α-cristobalite SiO2(101) with 4.9 Si-CH3 per nm², F atom (bonded to Si of the surface) of reacted WF6 (split into CH3F5W (with CH3 from the slab, with no bond to the surface) and F (on Si)), coverage 0.61 per nm² by r2SCAN ΔSCF on r2SCAN+rVV10 geometries (remark: not checked against measurements; other products may be lower) -> F 1s XPS chemical shift referenced to the F atom bonded to W in the free WF6 molecule -1.65 eV, initial-state component of the F 1s binding energy shift with respect to F bound to W in gaseous WF6 -1.57 eV, F 1s BE shift due to final-state effects, referenced to F bound to W in WF6 vapor -0.08 eV
bare Si(100), with buckled dimers (p(2×2)), F atom (in BF2; bonded to B; one of 2 alike) of reacted BF3 (split into BF2 (on Si) and F (on Si)), coverage 0.85 per nm² by r2SCAN ΔSCF on r2SCAN+rVV10 geometries (remark: not checked against measurements; other products may be lower) -> F 1s XPS chemical shift referenced to the F atom bonded to B in the free BF3 molecule -2.90 eV, initial-state component of the F 1s binding energy shift with respect to F bound to B in gaseous BF3 -0.36 eV, F 1s BE shift due to final-state effects, referenced to F bound to B in BF3 vapor -2.54 eV
hydroxylated monoclinic HfO2(-111), with 2.3 terminal OH and 2.3 bridging OH per nm², F atom (bonded to S; one of 5 alike) of intact adsorbed SF6, coverage 0.76 per nm² by PBEsol ΔSCF on r2SCAN+rVV10 geometries (remark: not checked against measurements; less sure, as electrons probably drifted into a level that the hole pulls down) -> F 1s XPS chemical shift referenced to the F atom bonded to S in the free SF6 molecule -0.93 eV
bare α-Al2O3 (0001) substrate, F atom (in F4Mo; bonded to Mo; one of 3 alike) of reacted MoF6 (split into F4Mo (on Al and O) and 2 × F (on Al)), coverage 0.73 per nm² by HSE06 ΔSCF on r2SCAN+rVV10 geometries (remark: not checked against measurements; other products may be lower; less sure, as electrons probably drifted into a level that the hole pulls down) -> F 1s XPS chemical shift referenced to the F atom bonded to Mo in the free MoF6 molecule -3.05 eV
Ru(0001) with 1 ML of H in fcc sites, F atom (in C4HF6; bonded to C; F-C 1.34 Å; one of 4 alike) of reacted hexafluorobutadiene (turned into C4HF6 (with H from the slab, on Ru)), coverage 0.99 per nm² by r2SCAN ΔSCF on r2SCAN+rVV10 geometries (remark: not checked against measurements; other products may be lower) -> F 1s XPS chemical shift from F in the 1.31 Å F–C bond of gas-phase C4F6 (work function of the adsorbate-free surface added) -2.76 eV, initial-state part of the F 1s shift (relative to F bonded to C in gaseous C4F6, 1.31 Å from its heavy neighbour, after adding the adsorbate-free surface's work function) -1.10 eV, final-state (screening) part of the F 1s shift (relative to F bonded to C in gaseous C4F6, 1.31 Å from its heavy neighbour, after adding the adsorbate-free surface's work function) -1.66 eV
monoclinic zirconium(IV) oxide, (F(O)–Ge(Zr)) defect complex, charge +1, on the O site with 3 Zr at 2.05 to 2.16 Å, atom: F with 2 Zr at 2.20 to 2.27 Å, 1 Ge at 2.39 Å and 5 O at 2.60 to 2.80 Å, part of the defect by HSE06 ΔSCF on r2SCAN geometries (remark: such values missed their lab check, which had only other elements) -> F 1s XPS chemical shift vs. F on the O site (q = +1) -0.94 eV